* AgGa2Al5 (Fmmm): PET-MAD-S 1.6 (machine-learned potential) min. optical phonon freq. at Γ (imag. as negative) 65.44 cm⁻¹
* Cu$_4$As (#87), under uniaxial strain of +1.2% in the [110] direction: PET-OMAD-S (machine-learned potential) min. optical phonon freq. at Γ (imag. as negative) 108.1 cm⁻¹
* ScHf2Rh3 (P4/mmm): GGA-PBEsol min. optical phonon freq. at Γ (imag. as negative) 61.64 cm⁻¹
* AlGa$_4$As$_3$N$_2$ (#5), P = 12 GPa: HSE06 min. optical phonon freq. at Γ (imag. as negative) 107.4 cm⁻¹
* ordered Mg$_{0.25}$Zn$_{0.75}$Se (#115): r²SCAN min. optical phonon freq. at Γ (imag. as negative) 56.51 cm⁻¹, one-third of the trace of the high-frequency dielectric tensor 5.772, zero-frequency electronic refractive index (directional average) 2.402
* Ca$_2$CdMgO$_4$ (#160): SevenNet-l3i5 (machine-learned potential) min. optical phonon freq. at Γ (imag. as negative) 51.78 cm⁻¹
* CdK$_2$F$_6$ (#225): r²SCAN min. optical phonon freq. at Γ (imag. as negative) 47.64 cm⁻¹
* Ca2CuO2Br (R-3m): r²SCAN min. optical phonon freq. at Γ (imag. as negative) 84.32 cm⁻¹, κ$_l$,avg (300 K) 5.929 W/(m·K), lattice contribution to the thermal conductivity normal to the c axis at room temperature 6.426 W/(m·K), c-axis phonon thermal conductivity κ$_{ph}$ at room temperature 4.935 W/(m·K), Tr(κ$_L$)/3 at room temperature with zero isotopic mass variance 6.033 W/(m·K)
* InAuAt$_4$ (#82): PET-MAD-S 1.6 (machine-learned potential) min. optical phonon freq. at Γ (imag. as negative) 15.35 cm⁻¹
* Zn$_2$AuCaSi (#107): HISS min. optical phonon freq. at Γ (imag. as negative) 92.82 cm⁻¹
* Mo$_3$W$_2$Ta (#123): HSE06 min. optical phonon freq. at Γ (imag. as negative) 95.07 cm⁻¹
* BaZnTe2O7 (Ama2): r²SCAN min. optical phonon freq. at Γ (imag. as negative) 60.20 cm⁻¹, one-third of the trace of the high-frequency dielectric tensor 3.976, zero-frequency electronic refractive index (directional average) 1.994
* CoV$_3$Hf$_2$ (#166), under uniaxial strain of +1% in the [11-20] direction: HSE06 min. optical phonon freq. at Γ (imag. as negative) 31.47 cm⁻¹
* K2ScInI4Br2 (P-1), on the lattice of Rb2ScInI4Br2: GGA-PBEsol min. optical phonon freq. at Γ (imag. as negative) 23.08 cm⁻¹, one-third of the trace of the high-frequency dielectric tensor 4.438, zero-frequency electronic refractive index (directional average) 2.107
* Lu$_2$SrS$_2$H$_4$ (#139), under uniaxial strain of -0.5% in the [100] direction: CHGNet 0.3.0 (machine-learned potential) min. optical phonon freq. at Γ (imag. as negative) -174.5 cm⁻¹
* CaMgSb (I4/mmm): r²SCAN min. optical phonon freq. at Γ (imag. as negative) 75.06 cm⁻¹
* ordered InAs$_{0.4}$Sb$_{0.6}$ (#160), (11-20) plane strained biaxially by +1.5%, remaining dimensions unchanged: r²SCAN min. optical phonon freq. at Γ (imag. as negative) 27.45 cm⁻¹
* PbSnZn$_2$Mg$_2$O$_8$ (#12): GGA-PBEsol min. optical phonon freq. at Γ (imag. as negative) 80.71 cm⁻¹
* NbCo2Cu (Fm-3m), +1.5% biaxial strain in the (001) plane: r²SCAN min. optical phonon freq. at Γ (imag. as negative) 204.9 cm⁻¹
* AlCsSi (#187): optB88-vdW min. optical phonon freq. at Γ (imag. as negative) 73.27 cm⁻¹
* SnPtS2TeSe (C2/m), -2.4% uniaxial strain along [010]: r²SCAN+D3(BJ) min. optical phonon freq. at Γ (imag. as negative) 69.49 cm⁻¹
* GaV$_5$ (#65): LDA min. optical phonon freq. at Γ (imag. as negative) 139.2 cm⁻¹
* AlRhTa (#74): GGA-PBEsol min. optical phonon freq. at Γ (imag. as negative) 54.58 cm⁻¹
* CsRbTe (P4/nmm), -3% biaxial strain in the (001) plane: PBEsol+D3(BJ)-ATM min. optical phonon freq. at Γ (imag. as negative) 39.31 cm⁻¹, one-third of the trace of the high-frequency dielectric tensor 3.725, zero-frequency electronic refractive index (directional average) 1.930, birefringence (n$_e$ − n$_o$) 0.022